Task: estimate the r2SCAN+rVV10 result for a freestanding (010)-oriented brookite (Pbca) TiO<sub>2</sub> film 5 cation layers thick (indexing cell: 9.2 × 5.4 × 5.1 Å, adsorbates: none) (remark: not checked against measurements).
Answer: surface excess stress parallel to the cell edge of length 5.12 Å (positive values indicate tension) 0.75 N/m, surface stress component perpendicular to the 5.12 Å axis (positive in tension) -2.17 N/m and abs. shear surface stress (along the 5.12 Å cell axis) 0.00 N/m